fluorinated (-111) surface of monoclinic HfO2 with 18.3 F atoms per nm², surface F atom (bonded to Hf, and to Zr of the adsorbate; 0.1 Å below the adsorbate-free surface's top heavy atom) beside intact adsorbed ZrCl4, θ = 0.76 nm⁻²
functional: r2SCAN on r2SCAN+rVV10 geometries
remark: the surface is metastable, as it has a lower form; partly dissociated, with a bond stretched by over 18%
Bader charge of F (ground state): -0.74 e
Bader charge of F (with the core hole, counting its charge): 0.00 e